First-principles data

compound; case; theory; isotropically averaged electron mobility μe at 300 K [cm² V⁻¹ s⁻¹]; longitudinal electron mobility (parallel to stress, 300 K) [cm² V⁻¹ s⁻¹]; μn (⊥ stress, avg., 300 K) [cm² V⁻¹ s⁻¹]; orientation-averaged mobility of holes at 300 K [cm² V⁻¹ s⁻¹]; 300 K mobility of holes in the loading direction [cm² V⁻¹ s⁻¹]; mean transverse hole mobility μh (⊥ loading axis, T = 300 K) [cm² V⁻¹ s⁻¹]
antifluorite Li2Se; -0.8% uniaxial deformation along [001]; PBEsol on HSE06 bands+SOC; 122.5; 101.7; 132.9; 28.33; 29.23; 27.89